First-principles data

Task: estimate the r2SCAN result for Li2Se (space group No. 186).
Answer: formation energy -1.39 eV per atom
Measurements on Li2Se (Fm-3m) find a formation enthalpy of -401.8 kJ/mol.

Task: estimate the r2SCAN result for Pr2Al5Si (space group No. 38).
Answer: compression modulus 72 GPa

Task: estimate the r2SCAN+U result for AlV5O10 (space group No. 2).
Answer: cell volume per atom 10.0 A^3/atom

Task: estimate the r2SCAN+rVV10 result for PH2Cl (space group No. 62).
Answer: density ρ 1.72 g/cc, energy relative to the most stable decomposition products 101 meV per atom and atomization energy per atom 2.67 eV per atom

Q: What does r2SCAN+U give for MnMo2O6 (space group No. 136)?
A: The cell volume per atom is 11.4 A^3/atom.

Q: What does a study of an altermagnet's splitting in HSE06 (with r2SCAN's k-mesh correction) give for CsCuFe2S4 (space group No. 8)?
A: The mean AM spin splitting at the HSE06 level is 0.110 eV.

Task: estimate the r2SCAN+rVV10 result for NaNbV2O8 (space group No. 62).
Answer: formation energy -2.61 eV per atom

Q: What does DD-r2SCANH give for β-FeSi2?
A: The theoretical energy band gap is 1.21 eV.
Experiment gives it a band gap of 0.85 eV (orthorhombic β, 298 K, direct).

Q: What does r2SCAN give for LaCo2 (space group No. 160)?
A: The density ρ is 8.48 g/cc, the atomization energy per atom is 4.39 eV per atom and the total DOS at the Fermi energy is 0.58 per eV per atom.

Task: estimate the HSE06 result for CaBeSiO4 (space group No. 82).
Answer: cell volume per atom 11.6 A^3/atom

Task: estimate the r2SCAN+U result for CrNbO4 (space group Imma).
Answer: density ρ 5.42 g/cc and energy relative to the most stable decomposition products 18 meV per atom

Q: What does r2SCAN+D4 give for Sb(NH3)Cl7 (space group No. 1)?
A: The cell volume per atom is 21.4 A^3/atom.

Q: What does r2SCAN give for W2NiBeSi2 (space group No. 63)?
A: The density ρ is 11.54 g/cc, the energy relative to the most stable decomposition products is 28 meV per atom, the atomization energy per atom is 5.96 eV per atom and the total DOS at the Fermi energy is 0.31 per eV per atom.

Task: estimate the r2SCAN+rVV10 result for hexagonal U3O8.
Answer: formation energy -3.44 eV per atom
Experiment gives U3O8 (alpha) a formation enthalpy of -3.3682 eV/atom (298 K).

Q: What does r2SCAN give for Sr2MgOsO6 (space group I4/m)?
A: The net magnetization is 0.20 μB per atom.

Q: What does r2SCAN give for Mg(ClO4)2 (space group I-4m2)?
A: The density ρ is 2.87 g/cc, the energy relative to the most stable decomposition products is 170 meV per atom and the atomization energy per atom is 2.90 eV per atom.
Experimentally, Mg(ClO4)2 (P21/c) has a density of 2.6 g/cm³ (anhydrous).

Task: estimate the r2SCAN result for NaAgMoO4 (space group C2/c).
Answer: net magnetization 0.00 μB per atom

Task: estimate the HSE06 result for CaLa2S4 (space group No. 55).
Answer: theoretical energy band gap 2.20 eV
As measured, CaLa2S4 (Th3P4 type, I-43d) has a band gap of 2.7 eV (powder).

Q: What does PBE give for Sc3Ru3BP2 (space group No. 189)?
A: The density ρ is 6.63 g/cc, the energy relative to the most stable decomposition products is -48 meV per atom, the atomization energy per atom is 6.16 eV per atom and the total DOS at the Fermi energy is 0.22 per eV per atom.

Task: estimate the r2SCAN+D4 result for ZrCl3 (space group Cmcm).
Answer: net magnetization 0.25 μB per atom

Q: What does r2SCAN give for Y3Pt2AgIn3 (space group No. 189)?
A: The net magnetization is 0.00 μB per atom.

Task: estimate the r2SCAN result for Y2Mg4Ga2Si (space group No. 26).
Answer: density ρ 3.80 g/cc, atomization energy per atom 3.27 eV per atom and total DOS at the Fermi energy 0.17 per eV per atom

Q: What does an independent-particle absorption spectrum (r2SCAN+rVV10, shifted to HSE06's gap) give for ordered HgBr0.5Cl0.5 (space group No. 107) (gap: HSE06, wavelength: 589, thickness: 500)?
A: The theoretical optical absorption edge minus bandgap is 0.75 eV, the n(589 nm) is 2.46 and the birefringence at 589 nm is 0.730.

Task: estimate the r2SCAN result for CsKVF7 (space group Pmmn) (metal: Li, role: cathode).
Answer: average discharge voltage to a 1.5 V cutoff vs. Li metal 3.25 V, specific capacity Q for Li at potentials ≥ 1.5 V 226 mAh/g and ΔV/V0 after Li uptake to a lower cutoff of 1.5 V 0.0 %

Task: estimate the HSE06 result for K3SbS4 (space group No. 217).
Answer: theoretical energy band gap 3.36 eV

Task: estimate the HSE06 result for KN3 (space group No. 166).
Answer: theoretical energy band gap 5.47 eV

Q: What does r2SCAN give for Na2Mg2TeO6 (space group C2221)?
A: The density ρ is 4.00 g/cc, the energy relative to the most stable decomposition products is 9 meV per atom and the atomization energy per atom is 4.38 eV per atom.

Q: What does PBEsol+U+V (U and V by linear response) give for CuFeO(AsO4) (space group C2/c) (element: Fe)?
A: The highest PBEsol+U+V on-site magnetic moment is 3.95 μ_B.

Task: estimate the r2SCAN result for BaZr(BO3)2 (space group R-3m).
Answer: theoretical smallest valence-to-conduction band separation at the same k-point 4.59 eV

Task: estimate the r2SCAN result for La2MgAg2 (space group No. 127).
Answer: net magnetization 0.00 μB per atom

Q: What does r2SCAN+rVV10 give for BaThAs2 (space group No. 194)?
A: The theoretical energy band gap is 0.64 eV.

Task: estimate the r2SCAN+rVV10 result for ordered Rb0.25K0.75Cl (space group No. 229).
Answer: density ρ 2.65 g/cc, energy relative to the most stable decomposition products 29 meV per atom and atomization energy per atom 3.36 eV per atom
Measurements on Rb0.25K0.75Cl (alloy, rock salt, Fm-3m) find a density of 2.218 g/cm³ (300 K, X-ray density).